DFT results

r2SCAN predicts that tetragonal Ta2Ir2Au (space group P4/mbm) has a reflectivity (450 nm) of 50 %, a reflectivity (550 nm) of 49 %, a reflectivity (633 nm) of 51 % and a reflectivity (650 nm) of 51 %. r2SCAN predicts that orthorhombic Ru4Si3 (space group Pnma) has a mean Bader charge on ruthenium atoms of -0.65 e and a mean Bader charge on silicon atoms of 0.87 e.